First-principles data

Formula	Symmetry	System	Functional	Result	experimental value
trigonal Al₃C₂	P-3m1	-	DFT (r2SCAN)	density 2.91 g cm⁻³; decomposition energy ΔE_d (compound minus competing phases) 22 meV per atom; cohesive energy of the solid 5.38 eV atom⁻¹; density of states at the Fermi level 0.02 per eV per atom	-
ZrNb3Fe8	P3m1	(10-11) surface	DFT (r2SCAN)	surface energy 2.64 J/m^2	-
2H-SnS2	P-3m1	scheme: MBD-FI, parts: layers	HSE06+MBD-FI (on r2SCAN+rVV10's structures)	HSE06 exfoliation energy per unit area with many-body dispersion (MBD-FI) 10.9 meV/Å^2	-
orthorhombic CuAgCaCl₄	Imma	-	DFT (r2SCAN)	density 3.60 g cm⁻³; decomposition energy ΔE_d (compound minus competing phases) 37 meV per atom; cohesive energy of the solid 3.50 eV atom⁻¹	-
monoclinic TiZr₃N₅	C2/m	-	DFT (r2SCAN)	net magnetic moment μ 0.00 μ_B/atom	-
hexagonal FeMn₃NbHf	P6₃mc	(10-10) facet	DFT (r2SCAN)	workfunction 4.00 eV	-
tetragonal PbF₂	P4₁2₁2	-	DFT (r2SCAN)	formation energy -2.51 eV atom⁻¹	PbF2 (phase not stated): formation enthalpy = -664 kJ/mol (298 K)
orthorhombic RhCoAs	Pnma	-	DFT-PBEsol	rigidity modulus 62 GPa; Young's modulus E 168 GPa	-
orthorhombic Sc₂MnBaS₅	Pbam	-	DFT (r2SCAN)	largest atomic magnetic moment 4.22 μ_B; magnetisation μ_0M 0.00 T; energy by which FM order is favored over the best competing order -52.9 meV per magnetic atom	-
orthorhombic Zn₂HfMg	Cmcm	-	DFT (r2SCAN)	formation energy -0.15 eV atom⁻¹	-
orthorhombic Bi₂Ag₃Cs₃	Cmce	-	DFT (r2SCAN)	density 5.60 g cm⁻³; cohesive energy of the solid 2.21 eV atom⁻¹	-
Al2Se3	C2/m	no spin	r2SCAN+rVV10	density 3.74 g cm⁻³; cohesive energy of the solid 4.06 eV atom⁻¹	Al2Se3 (phase not stated): cohesive energy = 3.93 eV per atom (heats of formation); Al2Se3 (α): density = 3.91 g/cm³
TlBiO4	I41md	-	DFT (r2SCAN)	net magnetic moment μ 0.00 μ_B/atom	-
BiRuO4	C2/c	-	hybrid DFT (HSE06)	HSE06 mean altermagnetic band splitting 0.145 eV	-
NiCuSi2	P42/nmc	-	DFT (r2SCAN)	formation energy -0.27 eV atom⁻¹	-
cubic NiLaSb	F-43m	-	HSEsol	theoretical energy band gap 0.69 eV	-